DFT results

Task: estimate the HSE06 result for a (001) surface slab of PtPd8Sn2 (thickness ≈ 12 Å, indices referred to the ordered cell, Cu substituted for the outermost Pd).
Answer: calculated band gap 0.0 eV

Q: What does PBEsol give for the (11-20) facet of Dy2O2S (space group P-3m1) (3.8-Å-thick slab)?
A: The calculated band gap is 0.0 eV.

Task: estimate the r2SCAN result for the (110) facet of NaCuC2 (space group P4/mmm) (7.9-Å-thick slab).
Answer: calculated band gap 1.4 eV

Task: estimate the rVV10 result for Hf2SnSe6 (space group P-31m).
Answer: calculated band gap 0.0 eV